DFT results

ScZrPo2Te2 in P2/m, (001) surface
functional: r2SCAN+rVV10
surface formation energy: 0.19 J/m²

HfNiPb (111) in No. 216, spin-unpolarized
functional: r2SCAN+rVV10
surface formation energy: 2.00 J/m²

Li2PtSn (110) in No. 216
functional: PBE
surface formation energy: 0.80 J/m²

ThPa9 (001) in No. 129
functional: r2SCAN
surface formation energy: 1.07 J/m²